First-principles data

Formula  Space group  Case  Method  Remark  Result
monoclinic In3AlN4  Pm, no. 6  -1.5% biaxial strain in the (100) plane  optB88-vdW  -  hole mass (harmonic mean over directions) 0.184 m_e
tetragonal Ag2MnGeS4  I-42m, no. 121  -  PBEsol  not the ground state  net magnetic moment 0.62 μB/atom
trigonal NbSi5C6  P3m1, no. 156  -  PET-OMat-S (machine-learned potential)  without LO-TO splitting  highest zone-center phonon frequency 866 cm-1
monoclinic W4S3Se5  Pm, no. 6  -  PBE+D3(BJ)  -  lattice constant a 5.592 Å; lattice constant b 3.229 Å; lattice constant c 12.54 Å; density 8.994 g/cm³; mean distance to the nearest neighbour 2.461 Å; β of the conventional cell 90.01 °
tetragonal TlGaSb2  P-4m2, no. 115  -  SevenNet-l3i5 (machine-learned potential)  -  formation energy -0.02 eV/atom
Li8S  Immm  on the lattice of Ag8S  PBEsol  -  density of states within about 0.2 eV of the Fermi level 0.238 states/eV per atom
nitratine (NaNO3)  R-3c  -1% uniaxial strain along [11-20]  r2SCAN  -  energy relative to the unstrained cell 0.190 meV/atom; uniaxial stress, positive in tension -0.418 GPa
hexagonal FeNbS4  P-6m2, no. 187  +4.5% biaxial strain in the (0001) plane, other dimensions held  rev-vdW-DF2  -  net magnetic moment 0.28 μB/atom